At the DFT-PBE level, a sheet of NbSSe shows an electronic density of states near the Fermi level (within about 0.2 eV) of 0.880 states/eV per atom.